{"formula": "PdNiPt2Si4", "sg": "Pm", "xc": "AM05", "remark": "doubtful: it includes the strain energy of another functional's geometry", "ΔH_mix relative to PtNiSi2 (Pm) and PtPdSi2 (Pm) [meV/atom]": 2.655}